Hg₃Cd₂S₃Se₂ in #44, +2.4% biaxial strain in the (001) plane by HSE12s → volume 27 Å³ per atom
SnTiHfBa₃O₉ in #156 by HISS+SOC (remark: doubtful: it includes the strain energy of another functional's geometry) → energy of mixing from Ba3HfSn2O9 and Ba3HfTi2O9 in the P-3m1 structure -1.088 meV/atom
ZnPbSeTe in #160 by HSE06 → energy of formation -0.5 eV per atom
SiGe in #44, -2.4% biaxial strain in the (001) plane, other dimensions held by PET-OMat-S (machine-learned potential) → energy relative to the unstrained cell 14.62 meV/atom, mean in-plane stress, positive in tension -4.409 GPa
AlIrMo₆ in #123 by PET-MAD-S 1.6 (machine-learned potential) → shear modulus (Hill average) 69.58 GPa, Young's modulus (Hill average) 187.3 GPa, elastic constant C11 286.7 GPa, elastic constant C12 115.1 GPa, elastic constant C13 194.6 GPa, elastic constant C33 268.6 GPa
AsGa₂Al₂N₅ in #160 by SevenNet-l3i5 (machine-learned potential) → volume 12 Å³ per atom
Pt₂NbMg in #123 by HSEsol (remark: without LO-TO splitting) → top optical phonon 307 cm⁻¹
Hf4O2AsTe in P-6m2 by r2SCAN → density 11.95 g/cm³, mean distance to the nearest neighbour 2.444 Å, lattice constant a 3.489 Å, lattice constant c 12.50 Å, mean distance from the O site to its 6 nearest neighbours 2.315 Å